First-principles data

With r²SCAN with semicore states, we obtain for the 90 O atoms in amorphous In-Ga-Zn oxide (In:Ga:Zn = 1:1:2) (defect-free, quenched sample 5) (remark: such values missed their lab check; a learned potential made the glass) a mean absolute ¹⁷O NQCC (C_Q) over all O nuclei of 3.67 MHz, an average magnitude of C_Q(¹⁷O) for the 42 O atoms bonded to 3 metals of 4.86 MHz and an average magnitude of C_Q(¹⁷O) for the 48 O atoms bonded to 4 metals of 2.62 MHz.